Calculations on Ag incorporated on the Au sublattice (Ag_{Au}) in AuFe₂Rh [P4/mmm] (1 in 8) with PBEsol+DMFT yield a maximum dynamically screened moment of a d shell in the paramagnetic state of 2.679 μB and a maximum short-time (τ = 0) d-shell moment of 2.865 μB.

With PBEsol+DMFT, we obtain for a neutral Sc vacancy in ScNi4Au [F-43m] (24-atom cell) a maximum dynamically screened moment of a d shell in the paramagnetic state of 0.287 μB and a maximum short-time (τ = 0) d-shell moment of 1.021 μB.

Calculations on a neutral Ta-site vacancy (V_{Ta}) in MnSe₄Ta₂ [P1̄] (28-atom cell) with PBEsol+DMFT yield a maximum dynamically screened moment of a d shell in the paramagnetic state of 4.172 μB and a maximum short-time (τ = 0) d-shell moment of 4.247 μB.

Calculations on the (112̄0) surface plane of Cr₂NRh [R3m] (4.0 Å film) with PBEsol+DMFT yield a maximum dynamically screened moment of a d shell in the paramagnetic state of 0.805 μB, a maximum short-time (τ = 0) d-shell moment of 2.182 μB and an effective mass enhancement of 1.633.

Calculations on a neutral Ti-site vacancy (V_{Ti}) (next to 3 Ti, 12 Zn and 1 Zr) in Ti₃Zn₈Zr [P3m1] (36-atom cell) with PBEsol+DMFT yield a maximum dynamically screened moment of a d shell in the paramagnetic state of 0.931 μB and a maximum short-time (τ = 0) d-shell moment of 1.903 μB.

With PBEsol+DMFT, we obtain for FeLa₂LiO₆ [R3̄] (remark: not the ground state) a maximum dynamically screened moment of a d shell in the paramagnetic state of 2.833 μB and a maximum short-time (τ = 0) d-shell moment of 3.103 μB.

Calculations on Fe incorporated on the Al sublattice (Fe_{Al}) in monoclinic aluminum orthoniobate (25% Fe) with PBEsol+DMFT yield a maximum dynamically screened moment of a d shell in the paramagnetic state of 4.675 μB and a maximum short-time (τ = 0) d-shell moment of 4.705 μB.

With PBEsol+DMFT, we obtain for a neutral Al vacancy (next to 9 Al and 3 Cu) in CoCu2Al3 [P3m1] (54-atom cell) a maximum dynamically screened moment of a d shell in the paramagnetic state of 0.330 μB and a maximum short-time (τ = 0) d-shell moment of 1.391 μB.

Calculations on a neutral C vacancy in Mn4AuC2As [P-6m2] (32-atom cell) with PBEsol+DMFT yield a maximum dynamically screened moment of a d shell in the paramagnetic state of 3.218 μB and a maximum short-time (τ = 0) d-shell moment of 3.449 μB.

Calculations on a (10-10) film of RbVBr3 (about 13 Å thick, with K for the outermost Rb) with PBEsol+DMFT yield a maximum dynamically screened moment of a d shell in the paramagnetic state of 2.954 μB and a maximum short-time (τ = 0) d-shell moment of 3.046 μB.

With PBEsol+DMFT, we obtain for Be incorporated on the Mn sublattice (Be_{Mn}) in manganese aluminum [Pm3̄m] (12.5% Be) a maximum dynamically screened moment of a d shell in the paramagnetic state of 2.371 μB and a maximum short-time (τ = 0) d-shell moment of 2.799 μB.

With PBEsol+DMFT, we obtain for Sb incorporated on the Ge sublattice (Sb_{Ge}) in L12 Fe₃Ge (1 in 8) a maximum dynamically screened moment of a d shell in the paramagnetic state of 1.810 μB and a maximum short-time (τ = 0) d-shell moment of 2.339 μB.